rev-vdW-DF2 predicts that the elementary step NH3* → NH2* + H* on CO-covered Ru(0001) with 9.8 preadsorbed CO per nm² (surface cell area 1.02 nm²) (remark: this method missed its lab check on clean surfaces' barriers) has an activation barrier from the adsorbed reactant of 1.71 eV, a reverse activation barrier from the separately adsorbed products of 1.22 eV and an energy of the transition state less that on the clean surface, both relative to the gas of -0.05 eV.

RPBE//rev-vdW-DF2 predicts that the reaction NH3* → NH2* + H* on Ir(111) precovered with 2.9 CH2CHCH2 per nm² (1.03 nm² cell) (remark: the reactant is unbound in this method, so this means little) has an activation barrier from the adsorbed reactant of 1.06 eV.

rev-vdW-DF2 predicts that the reaction Rh(CH2CHCHCH2)(Cp)* → Rh(cyclo[CCHCHCHCH])(CH2CHCHCH2)* + H* on Rh(211) precovered with 7.9 O per nm² (1.78 nm² cell) (remark: this method missed its lab check on clean surfaces' barriers; the surface itself rearranges; the layer rearranges into a higher form than its reference, and a lower one may exist) has an activation barrier from the adsorbed reactant of 0.99 eV, an energy of the transition state relative to the gas-phase reactant of -0.95 eV and an energy of the transition state less that on the clean surface, both relative to the gas of 2.39 eV.

optB88-vdW//rev-vdW-DF2 predicts that HCOOH* → HCO* + OH* on Mo(321) precovered with 10.8 F atoms/nm² (surface cell area 1.11 nm²) (remark: the same calculation in rev-vdW-DF2 missed its lab check on clean surfaces' barriers) has an activation barrier from the adsorbed reactant of 0.51 eV and an energy of the transition state less that on the clean surface, both relative to the gas of 1.33 eV.

rev-vdW-DF2 gives the reaction SiFCH3* → CH3* + SiF* on Co/Si-terminated CoSi2(110) (remark: this method missed its lab check) an activation barrier from the adsorbed reactant of 0.92 eV.

RPBE//rev-vdW-DF2 gives the dissociation of adsorbed Si2H6 into adsorbed SiH3SiH2 and H on PF3-precovered Ni/Si-terminated NiSi(111) (2.6 PF3/nm²) (surface cell area 1.16 nm²) (remark: the layer rearranges into a higher form than its reference, and a lower one may exist; the reactant is unbound in this method, so this means little) an activation barrier from the adsorbed reactant of 0.84 eV.

rev-vdW-DF2 gives the reaction Cu(hfac)(cod)* → Cu(hfac)* + cod* on Al-terminated θ-CuAl2(001) precovered with 3.8 CH3 per nm² (1.83 nm² cell, cod: 1,5-cyclooctadiene, hfac: hexafluoroacetylacetonate) (remark: this method missed its lab check on clean surfaces' barriers; the surface itself rearranges; a bond is so stretched that an adsorbate may be little more than its pieces; an adsorbed state may be short-lived; it may split as it lands; the saddle has no imaginary mode on a rigid slab; the search may have missed a lower arrangement of the layer; further bonds break past the saddle) an activation barrier from the adsorbed reactant of 0.96 eV.

RPBE//rev-vdW-DF2 predicts that surface decomposition of CH3N* to CH2N* + H* on the Al termination of Ni2Al3(10-11) has an activation barrier from the adsorbed reactant of 0.75 eV.

optB88-vdW//rev-vdW-DF2 predicts that the reaction Ni(CH2CHCH2)(Cp)* → Ni(CH2CHCH2)* + (Cp)* on Al/Ni-terminated NiAl(110) precovered with 5.3 CH3 per nm² (surface cell area 0.94 nm²) (remark: the same calculation in rev-vdW-DF2 missed its lab check on clean surfaces' barriers; the saddle has no imaginary mode on a rigid slab; a lower path may have been missed; DFT didn't follow the whole path) has an activation barrier from the adsorbed reactant of 1.14 eV and an energy of the transition state relative to the gas-phase reactant of 0.29 eV.

optB88-vdW//rev-vdW-DF2 gives the dissociation of adsorbed MoCl4 into adsorbed MoCl3 and Cl on I-covered, Si-terminated tetragonal MoSi2(112) (5.6 I nm⁻²) (surface cell area 1.24 nm²) (remark: the same calculation in rev-vdW-DF2 missed its lab check on clean surfaces' barriers; the surface itself rearranges; the layer rearranges into a higher form than its reference, and a lower one may exist; the barrier may be too high, as the path starts above the reactants' lowest state; the saddle has no imaginary mode on a rigid slab; the search may have missed a lower arrangement of the layer) an activation barrier from the adsorbed reactant of 0.80 eV.

RPBE//rev-vdW-DF2 predicts that the surface reaction SiH2I2_ad → SiH2I_ad + I_ad on Si-terminated Mo3Si(110) in the presence of 7.4 coadsorbed Br per nm² (surface cell area 1.35 nm²) (remark: the layer rearranges into a higher form than its reference, and a lower one may exist; the reactant is unbound in this method, so this means little) has an activation barrier from the adsorbed reactant of 2.89 eV.

r2SCAN+rVV10//rev-vdW-DF2 gives SiI2CH3* decomposition to CH3* and SiI2* over the Si-terminated (210) facet of HfSi (lattice parameters ordered b < c < a) (remark: the same calculation in rev-vdW-DF2 missed its lab check; only an estimate, as no saddle converged) an activation barrier from the adsorbed reactant of 2.18 eV.

optB88-vdW//rev-vdW-DF2 predicts that SiI2CH3(ads) → CH3(ads) + SiI2(ads) on C54-TiSi2(131), Si/Ti-terminated, Miller indices referred to axes a < b < c (remark: the same calculation in rev-vdW-DF2 missed its lab check; only an estimate, as no saddle converged) has an activation barrier from the adsorbed reactant of 1.42 eV.

optB88-vdW//rev-vdW-DF2 predicts that the reaction C2H6* → 2 CH3* on Al/Cu-terminated η2-CuAl(001) (axes b < c < a) (remark: the same calculation in rev-vdW-DF2 missed its lab check) has an activation barrier from the adsorbed reactant of 2.25 eV and an energy of the transition state relative to the gas-phase reactant of 1.97 eV.